First-principles data

We ran DFT-LDA on a neutral Sn-on-Ge antisite in Sn7Ge2Si7 [P2] (32-atom cell) and found that its average DOS within approximately ±0.4 eV of the Fermi level is 0.045 states/eV per atom.
When PtPdV6Si2Ge2 [Pm] is calculated with HSE, the average DOS within approximately ±0.4 eV of the Fermi level is 0.446 states/eV per atom.
We ran vdW-DF-cx on WRh3Al2 [P4/mmm] and found that its calculated band gap Eg is 0.00 eV.
We ran GGA-PBEsol on P at the S position (next to 2 La and 4 Y) in La3Y5S8 [R-3m] (1 out of 16) and found that its average DOS within approximately ±0.4 eV of the Fermi level is 0.466 states/eV per atom.
When CuZnAs [P-3m1] is calculated with HSE (remark: doubtful: it includes the strain energy of another functional's geometry), the heat of formation is -0.05 eV per atom.
When the (100) surface of Ag3Cu [P4/nmm] (5.7 Å film) is calculated with HSE, the average DOS within approximately ±0.2 eV of the Fermi level is 0.245 states/eV per atom.
We ran HSE on the (100) surface of IrAl3 [P4_2/mnm] (6.5 Å thick) and found that its calculated band gap Eg is 0.00 eV.
When CaAu3Sn3 [P21/m] is calculated with PET-MAD-S 1.6 (machine-learned potential), the heat of formation is -0.34 eV per atom.
We ran HSEsol+SOC on Ta2PtPd4 [C2/m] and found that its calculated band gap Eg is 0.00 eV.
When Ba2Cu2Cd2S5 [C2/m] is calculated with GGA-PBEsol, the hole eff. mass (directional harmonic avg.) is 0.617 m_0, the isotropic shear modulus μ (Hill approximation) is 23.92 GPa, the Young's modulus (Voigt–Reuss–Hill average) is 61.49 GPa, the polycrystalline Poisson's ratio ν (Hill average) is 0.285 and the longitudinal acoustic velocity (polycrystalline average) is 3.850 km s⁻¹.
We ran HSE on Cd substituting for Al in CaAlTaO5 [C2/c] (1 in 4) and found that its calculated width of the largest electronic gap close to EF is 3.881 eV, its calculated energy gap between occupied and unoccupied states is 0.652 eV, its total magnetization of the cell is 1 Bohr magnetons and its largest local spin magnetic moment μ_spin is 0.308 Bohr magnetons.
When Pd substituting for Ni (site 2 of 2) in MnNi6Sb [P-6m2] (1 in 18) is calculated with HSE (remark: not the ground state), the average DOS within approximately ±0.4 eV of the Fermi level is 0.305 states/eV per atom, the spin polarization P close to the Fermi level is -21.43 %, the total magnetization of the cell is 22.49 Bohr magnetons and the largest local spin magnetic moment μ_spin is 4.098 Bohr magnetons.